Computed values

- thermal ALD of Ru on Ru(0001) from Ru(dmbd)(CO)3, then O2, doses: 10 Pa for 2 s then 100 Pa for 10 s, with 5 s purges, dmbd: 2,3-dimethylbutadiene: a mean-field microkinetic model on rev-vdW-DF2 (worse than guessing on published processes) (remark: this model missed its lab check; the model has no sink for the precursor's carbon, so any that stays limits growth; no growth of Ru, with solid RuO2 favoured; that may be false, as this functional puts deposition too far uphill) net Ru gain per ALD cycle at a substrate temperature of 100 °C 0.00 atoms/nm²
- thermal ALD of RuSi on Ru/Si-terminated CsCl-type RuSi(110) from [RuCl2(CO)3]2, then SiH3N(CH3)2, doses: 10 Pa for 2 s then 100 Pa for 10 s, with 5 s purges: a mean-field microkinetic model on RPBE//rev-vdW-DF2 (worse than guessing on published processes) (remark: this model missed its lab check; growth from the precursor alone may be false; the model has no sink for the precursor's carbon, so any that stays limits growth; some by-products' volatility is assumed; saturation is unsure, as dense layers rebuild the surface; self-limited growth, off the film's composition, with solid C favoured) net Ru gain per ALD cycle at a substrate temperature of 100 °C 2.2 atoms/nm², net Si gain per ALD cycle at a substrate temperature of 100 °C 0.00 atoms/nm²